Computed values

## orthorhombic Rh6GaAl5 in Cmmm
r²SCAN results
minimum rhodium–aluminum bond distance d_min: 2.57 Å
minimum rhodium–gallium bond distance d_min: 2.58 Å

## rhombohedral BaNiGa2 in R-3m
r²SCAN results
minimum nickel–gallium bond distance d_min: 2.46 Å
minimum barium–gallium bond distance d_min: 3.45 Å